Computed values

formula  symmetry  case  functional  phonon frequency below which 50% of the heat is carried for a grain size of 100 nm [cm^-1]  phonon frequency below which 90% of the heat is carried for a grain size of 100 nm [cm^-1]
AlSbSr$_{2}$Te$_{5}$  Cmc2$_{1}$  temp. 300 K  r²SCAN+rVV10  38  111